Calculated properties

At the DFT-PBEsol level, Hg2Sb2Te5 (P-3m1) (P-3m1 order with 43% unlike pairs) shows an energy of formation of -0.08 eV/atom.
At the PET-OMAD-S (machine-learned potential) level, AlGa3In4N8 (Pm, no. 6) ((001) in-plane biaxial strain of -2%) shows an energy relative to the unstrained cell of 8.300 meV/atom and a mean in-plane stress, positive in tension of -5.081 GPa.
According to DFT-PBEsol, ZrAl2SrO6 (R32, no. 155) (pressure: 8 GPa) (remark: doubtful) has a mean electron mass of 1.40 m_e.
According to PBE+D3(BJ), VHfS4 (C2/m, no. 12) (nonmagnetic calculation) (remark: doubtful) has a density of states within about 0.4 eV of the Fermi level of 0.574 states/eV per atom.
At the DFT (r2SCAN) level, ZrHfPbBaO6 (Pmmm, no. 47) (+1% [010] uniaxial strain) shows a longest distance from Pb to its first shell of neighbours of 2.976 Å and a mean transverse strain of -0.268 %.
According to DFT-PBE, SnSi4C5 (P3m1, no. 156) has a lattice constant a of 3.192 Å, a lattice constant c of 13.15 Å, a density of 4.165 g/cm³ and a mean distance to the nearest neighbour of 1.911 Å.
According to GFN1-xTB (tight binding), MoSSe (P-3m1) (remark: doubtful: it relaxed to a cell whose proportions differ from the given one's by over 8%) has an energy relative to the P3m1 order of -4.547 meV/atom.
According to DFT-PBEsol, Ni4GeSi (P-6m2, no. 187) has a density of states within about 0.2 eV of the Fermi level of 0.604 states/eV per atom.
According to rev-vdW-DF2, InYAl2N4 (P-42m) has an elastic constant C13 of 123.5 GPa, an elastic constant C33 of 212.0 GPa, an elastic constant C44 of 61.16 GPa, a Poisson's ratio (Hill average) of 0.335, a longitudinal speed of sound in a polycrystal of 6.780 km/s and a transverse speed of sound in a polycrystal of 3.377 km/s.
According to PBE+D3(BJ), RbTlBi2O4 (C2) (+2% uniaxial strain along [100], other dimensions held) (remark: doubtful) has a hole mass (harmonic mean over directions) of 2.022 m_e.
As measured, unstrained MnN (θ, tetragonally distorted rocksalt, I4/mmm) has an ordered moment of 3.3 μB (for Mn, 298 K, neutron powder diffraction). According to DFT-PBE, MnN (I-4m2, no. 119) ((001) in-plane biaxial strain of +0.75%) has a density of states within about 0.4 eV of the Fermi level of 0.876 states/eV per atom, a largest spin moment on one atom of 1.617 μB, an energy relative to the unstrained cell of 0.403 meV/atom and a mean in-plane stress, positive in tension of 1.112 GPa.
At the DFT (r2SCAN) level, MoZrCrN3 (P3m1) (remark: not the ground state) shows a density of states within about 0.4 eV of the Fermi level of 0.372 states/eV per atom and a largest spin moment on one atom of 2.410 μB.
At the MACE-MPA-0 (machine-learned potential) level, L12 MnNi3 (Pm-3m, no. 221) ((111) in-plane biaxial strain of +1%) shows an energy relative to the unstrained cell of 2.762 meV/atom and a mean in-plane stress, positive in tension of 3.783 GPa.
At the AM05 level, SnInAu3Ni3 (Pmm2, no. 25) shows a computed band gap of 0.00 eV.
At the DFT (r2SCAN) level, Co2RuNb (P4/mmm, no. 123) shows a density of states within about 0.2 eV of the Fermi level of 0.891 states/eV per atom and a mean Fermi velocity of 3.586 10⁵ m/s.
At the MACE-MPA-0 (machine-learned potential) level, Nb2TaCN2 (Immm, no. 71) (biaxially strained by +3% in the (001) plane, cell otherwise fixed) shows an energy relative to the unstrained cell of 35.31 meV/atom and a mean in-plane stress, positive in tension of 15.45 GPa.